* tetragonal ordered Al0.5Ga0.5Te (No. 129), (001) plane strained biaxially by -1.5%, remaining dimensions unchanged: v2-sregTM (remark: doubtful: the k-mesh, or the interpolation on it, may be too coarse) electronic DOS in a window of about ±0.2 eV centered on the Fermi energy 0.438 states/eV per atom
* orthorhombic Mg2MoO5 (No. 63), P = 15 GPa: PBEsol E_onset (α = 10 μm⁻¹) 2.964 eV, power reflection coefficient at 589 nm 20.93 %, refractive index at a wavelength of 589 nm 2.686, optical constant k at λ = 589 nm 0.012, refractive index at a wavelength of 193 nm 1.387
* cubic PuIn3 (No. 221): SevenNet-l3i5 (machine-learned potential) (remark: not the ground state) formation enthalpy -0.32 eV per atom
* hexagonal VNiGe (No. 189): r2SCAN volume 13.1 Å^3/atom
* CdSiP2 (I-42d), -2.4% uniaxial strain along [110]: HSE06 mean strain normal to the load axis 0.702 %
* D0a NbPt3, +1% (100) biaxial strain: r2SCAN electronic DOS in a window of about ±0.2 eV centered on the Fermi energy 0.560 states/eV per atom, strain energy Es 4.350 meV/atom, mean in-plane stress (negative in compression) 4.382 GPa
* orthorhombic Cu5Si (No. 38): PET-MAD-S 1.6 (machine-learned potential) formation enthalpy -0.01 eV per atom
* monoclinic Ni3In2Te2 (No. 12), using the Ni3Bi2Te2 cell parameters: MS-B86bl electronic DOS in a window of about ±0.2 eV centered on the Fermi energy 0.544 states/eV per atom